Calculated properties

According to r²SCAN, TiVMnN (space group I4mm, tetragonal) has an avg. Im ε_inter for λ from 800 to 2500 nm of 26.

At the r2SCAN+rVV10 level, Rb2LaCeS4 (space group P2/m, monoclinic) shows an effective mass of holes in the b direction of 24 m_e.

According to r2SCAN+rVV10, Fr3Ca2I2Cl5 (space group I4/mmm, tetragonal) has an electron band mass of 0.34 m_e.

According to r2SCAN+rVV10, CeH2Cl6 (space group C2/c) has an energy separation between the two highest valence bands of 0.00 eV.